Simulation summary

CaTiO3/KTaO3 on SrTiO3(001) by a dielectric-dependent hybrid with spin–orbit coupling (remark: this method failed a lab check: barrier for electrons) -> barrier height for electrons going from CaTiO₃ to KTaO₃ -0.227 eV
Zn0.125Cd0.1875Mg0.6875Se/AlP0.4375Sb0.5625 on InP(110) by HSE06 with spin–orbit coupling (remark: this method failed a lab check: barrier for electrons) -> barrier height for electrons going from Zn₀.₁₂₅Cd₀.₁₈₇₅Mg₀.₆₈₇₅Se to AlP₀.₄₃₇₅Sb₀.₅₆₂₅ 0.315 eV
In₀.₁₂₅Al₀.₁₂₅Ga₀.₇₅As₀.₁₂₅P₀.₈₇₅–gallium arsenide heterointerface (substrate: GaAs(110)) by HSE06 with spin–orbit coupling -> barrier height for electrons going from In₀.₁₂₅Al₀.₁₂₅Ga₀.₇₅As₀.₁₂₅P₀.₈₇₅ to GaAs -0.252 eV, barrier height for holes going from In₀.₁₂₅Al₀.₁₂₅Ga₀.₇₅As₀.₁₂₅P₀.₈₇₅ to GaAs -0.391 eV, calculated Eg(In₀.₁₂₅Al₀.₁₂₅Ga₀.₇₅As₀.₁₂₅P₀.₈₇₅) 1.947 eV, calculated Eg(GaAs) 1.304 eV
InₓGa₁₋ₓSb (x = 0.125)–AlₓGa₁₋ₓSb (x = 0.375) heterointerface (substrate: GaSb(001)) by HSE06 with spin–orbit coupling -> barrier height for electrons going from In₀.₁₂₅Ga₀.₈₇₅Sb to Al₀.₃₇₅Ga₀.₆₂₅Sb 0.396 eV, barrier height for holes going from In₀.₁₂₅Ga₀.₈₇₅Sb to Al₀.₃₇₅Ga₀.₆₂₅Sb 0.210 eV, calculated Eg(In₀.₁₂₅Ga₀.₈₇₅Sb) 0.453 eV, calculated Eg(Al₀.₃₇₅Ga₀.₆₂₅Sb) 1.058 eV
K₀.₅Na₀.₅Ta₀.₂₅Nb₀.₇₅O₃–lanthanum scandate heterointerface (substrate: Ba₀.₅Ca₀.₅SnO₃(001)) by a dielectric-dependent hybrid with spin–orbit coupling (remark: this method failed a lab check: barrier for electrons) -> barrier height for electrons going from K₀.₅Na₀.₅Ta₀.₂₅Nb₀.₇₅O₃ to LaScO₃ 2.977 eV
Cd₀.₄₃₇₅Mg₀.₅₆₂₅S₀.₀₆₂₅Te₀.₉₃₇₅–cadmium telluride heterointerface (substrate: CdTe(001)) by HSE06 with spin–orbit coupling -> barrier height for electrons going from Cd₀.₄₃₇₅Mg₀.₅₆₂₅S₀.₀₆₂₅Te₀.₉₃₇₅ to CdTe -0.447 eV, barrier height for holes going from Cd₀.₄₃₇₅Mg₀.₅₆₂₅S₀.₀₆₂₅Te₀.₉₃₇₅ to CdTe -0.349 eV, calculated Eg(Cd₀.₄₃₇₅Mg₀.₅₆₂₅S₀.₀₆₂₅Te₀.₉₃₇₅) 2.063 eV, calculated Eg(CdTe) 1.266 eV
InₓGa₁₋ₓAs (x = 0.75)–GaAs₁₋ₓSbₓ (x = 0.625) heterointerface (substrate: InP(001)) by HSE06 with spin–orbit coupling -> barrier height for electrons going from In₀.₇₅Ga₀.₂₅As to GaAs₀.₃₇₅Sb₀.₆₂₅ 0.633 eV, barrier height for holes going from In₀.₇₅Ga₀.₂₅As to GaAs₀.₃₇₅Sb₀.₆₂₅ -0.433 eV, calculated Eg(In₀.₇₅Ga₀.₂₅As) 0.448 eV, calculated Eg(GaAs₀.₃₇₅Sb₀.₆₂₅) 0.648 eV
AlₓGa₁₋ₓN (x = 0.6875)–AlₓGa₁₋ₓN (x = 0.9375) heterointerface (substrate: GaN(0001)) by HSE06 with spin–orbit coupling -> barrier height for electrons going from Al₀.₆₈₇₅Ga₀.₃₁₂₅N to Al₀.₉₃₇₅Ga₀.₀₆₂₅N 0.404 eV, calculated Eg(Al₀.₆₈₇₅Ga₀.₃₁₂₅N) 4.447 eV, calculated Eg(Al₀.₉₃₇₅Ga₀.₀₆₂₅N) 4.930 eV